| Crystal | Space group | System | Method | Remark | Mean density of states in a window of roughly ±0.4 eV centred on EF [states/eV per atom] |
|---|---|---|---|---|---|
| keithconnite (Pd20Te7) | - | Mo replacing Pd (site 1 of 4), substituted fraction x = 1/20 | r2SCAN+SOC | - | 0.495 |
| Li2MgNi3H9 | P-3m1 | - | HSEsol | - | 0.106 |
| B1 InP | - | - | r2SCAN+SOC | - | 0.467 |
| Co2MoTi3 | P4/mmm, No. 123 | - | AM05 | - | 0.932 |
| 1T-NbS2 | - | - | LDA | - | 0.534 |
| Zr2Si | I4/mcm, No. 140 | Ni replacing Zr, substituted fraction x = 1/16 | r2SCAN+rVV10 | - | 0.620 |
| Ni7GeSb2P2 | I4/mmm, No. 139 | As replacing Ge, substituted fraction x = 1/4 | r2SCAN | - | 0.446 |
| ZnAu2Pt | P4mm, No. 99 | Al replacing Zn, substituted fraction x = 1/8 | mBEEF | - | 0.306 |
| NiCo3TaZr | R3m, No. 160 | - | WC | doubtful: the average over energy may be far from the value at the Fermi level itself, and can even change the other way | 1.283 |
| CuSr2O3 | Immm, No. 71 | Bi replacing Sr, substituted fraction x = 1/10 | TM | - | 0.184 |
| PtRh3Ca2 | R-3m, No. 166 | Sr replacing Ca, substituted fraction x = 1/8 | r2SCAN | - | 0.770 |
| MoW8 | I4/mmm, No. 139 | neutral antisite Mo on the W sublattice (next to 2 Mo and 6 W), simulation box of 27 atoms | HSE06 | - | 0.385 |